Calculated properties

| Formula | Space group | Method | Result |
|---|---|---|---|
| hexagonal Zr₃NiPtAuZn₃ | P6̄ | DFT (r2SCAN) | electronic density of states N(EF) with SO coupling 0.57 per eV per atom |
| trigonal RbGeVBr₆ | P312 | r2SCAN+U+rVV10 | spontaneous magnetization 0.076 T |
| orthorhombic RbGdMgSe₃ | Cmcm | r2SCAN+rVV10 | electric field gradient Vzz at Rb 1.02 ×10²¹ V/m²; quadrupole asymmetry parameter for rubidium 0.38; absolute value of eQV_zz/h at the rubidium nucleus 3.29 MHz; maximum rubidium nuclear quadrupole resonance (NQR) frequency 1.69 MHz; electric field gradient Vzz at Gd 8.77 ×10²¹ V/m²; quadrupole asymmetry parameter for gadolinium 0.44 |
| tetragonal Hf₄MnFe₃ | P4/mmm | DFT (r2SCAN) | E_form -0.10 eV/atom |
| hexagonal Zr₄AuInN₂ | P6̄m2 | DFT (r2SCAN) | number of 5p electrons per indium atom in filled states 2.2; In 5p-band center vs. EF (occupied states) -2.58 eV; number of 2p electrons per nitrogen atom in filled states 4.1; N 2p-band center vs. EF (occupied states) -5.24 eV |
| Sr3YSn6 | R-3c | DFT (r2SCAN) | ħω_p 2.06 eV; square root of the mean-square Fermi velocity 3.05 ×10⁵ m/s; λ × ρ0 39.1 ×10⁻¹⁶ Ω m²; smallest principal plasma frequency 1.72 eV; plasma frequency along the direction where it is highest 2.20 eV; resistivity scaling figure of merit ρλ for the best axis 35.8 ×10⁻¹⁶ Ω m² |
| BaMgCoF6 | C2/c | r2SCAN+U | number of 5p electrons per barium atom in filled states 6.0; occupied Ba 5p band centre relative to the VBM -10.74 eV; number of 3d electrons per cobalt atom in filled states 7.1; occupied Co 3d band centre relative to the VBM -2.12 eV; number of 2p electrons per fluorine atom in filled states 5.8; occupied F 2p band centre relative to the VBM -3.76 eV |
| TaVW6 | Cmmm | DFT (r2SCAN) | elastic stiffness C11 498 GPa; elastic stiffness C12 187 GPa; elastic stiffness C13 189 GPa; elastic stiffness C22 456 GPa; elastic stiffness C23 226 GPa; elastic stiffness C33 454 GPa |
| orthorhombic Sr₂IrAuAl₄ | Amm2 | DFT (r2SCAN) | color coordinate L* 75; a* coordinate in CIELAB color space 7; CIE b* 9; colour coordinate C* (CIELAB) 11 |
| orthorhombic FrLuMnSe₃ | Cmcm | r2SCAN+rVV10 shifted to the HSE06 gap | refractive index n (λ → ∞) 2.29; high-frequency relative permittivity 5.24; n(589 nm) 2.42; zero-frequency electronic birefringence Δn(0) 0.162; optical anisotropy Δn (589 nm) 0.230; reciprocal dispersive power 12 |
| orthorhombic HfZr₆Nb | Amm2 | DFT (r2SCAN) | atomic volume 22.5 A^3/atom |
| orthorhombic CaPdZn₃ | Cmcm | DFT (r2SCAN) | absolute value of eQV_zz/h at the palladium nucleus 30.6 MHz; maximum palladium nuclear quadrupole resonance (NQR) frequency 9.04 MHz |
| rhombohedral LaCu₂Zn | R3̄m | DFT (r2SCAN) | ε″ (interband, 3 eV) 8.3; ε″ (interband, 5 eV) 7.5 |
| cubic MgS | Pm3̄n | hybrid DFT (HSE06) | calculated bandgap 4.09 eV |
| CsKAgSb | P21/m | r2SCAN+rVV10 | splitting of the top two valence bands 0.27 eV |
| SbAsTe3 | C2/m | r2SCAN shifted to the HSE06 gap+SOC | refractive index n (λ → ∞) 5.92; high-frequency relative permittivity 35.0; n(589 nm) 4.84; zero-frequency electronic birefringence Δn(0) 1.866; optical anisotropy Δn (589 nm) 1.636; photon energy at which the direct absorption coefficient reaches 1 μm⁻¹ 0.51 eV |